compound & system & functional & remark & result \\
\hline
gas-phase reaction MoCl5 + HF → MoFCl4 + HCl & - & CCSD(T)//PBE0-D3(BJ) & not checked against measurements; the barrier from the reactants' complex may be much higher & enthalpy of activation at 298 K (one step, relative to separated reactants) 26.3 kJ/mol \\
gas-phase reaction BiH2(nPr) → BiH + C3H8 & - & CCSD(T)//PBE0-D3(BJ) & not checked against measurements; the products need a change of spin & Δ‡H at 298 K (one step) 146.0 kJ/mol \\
gas-phase reaction As(OMe)3 + NH3 → As(NH2)(OMe)2 + MeOH & - & CCSD(T)//PBE0-D3(BJ) & not checked against measurements; the barrier from the reactants' complex may be much higher & enthalpy of activation at 298 K (one step, relative to separated reactants) 133.2 kJ/mol \\
gas-phase reaction of RhCl(PF3) with CH4 giving the oxidative-addition product RhH(CH3)Cl(PF3) & - & PBE0-D3(BJ)//ωB97X-D3(BJ) & the same calculation in ωB97M-V missed its lab check on activation energies & enthalpy of activation at 298 K (singlet pathway, from separated reactants) 0.0 kJ/mol \\
the gas-phase reaction SiF3(OiPr) → SiHF3 + Me2CO & - & ωB97M(2)//PBE0-D3(BJ) & not checked against measurements & Δ‡H at 298 K (one step) 288.8 kJ/mol \\
gas-phase reaction Si(OCH3)3(CH2CH2CH3) + Si(CH3)(OSiH3)3 → Si(CH3)(OCH3)2(CH2CH2CH3) + Si(OCH3)(OSiH3)3 & second reactant: a molecular model of a methyl; surface modeled: a low-k organosilicate & PBE0-D3(BJ)//ωB97X-D3(BJ) & not checked against measurements & enthalpy of activation at 298 K (singlet pathway, from separated reactants) 198.3 kJ/mol \\
the gas-phase reaction Al(OEt)3 + H2O → Al(OH)(OEt)2 + EtOH & - & ωB97M-V//PBE0-D3(BJ) & not checked against measurements; the saddle lies below the separated products; the reactants first form a complex; the barrier from the reactants' complex may be much higher & enthalpy of activation at 298 K (one step, relative to separated reactants) -64.4 kJ/mol; G$_{TS}$ − ΣG(separated reactants) at 298 K and 1 bar, one step -16 kJ/mol; G$_{TS}$ − ΣG(separated reactants) at 500 K and 1 bar, one step 17 kJ/mol; G$_{TS}$ − ΣG(separated reactants) at 700 K and 1 bar, one step 50 kJ/mol \\
the gas-phase reaction MoOCl4 + Si(NH2)(OSiH3)3 → Mo(OSi(OSiH3)3)(NH2)Cl4 & second reactant: a molecular model of an amino group on oxide; surface modeled: silicon oxynitride & PBE0-D3(BJ)//ωB97X-D3(BJ) (ωB97X-V for some structures) & not checked against measurements & enthalpy of activation at 298 K (singlet pathway, from separated reactants) 70.9 kJ/mol \\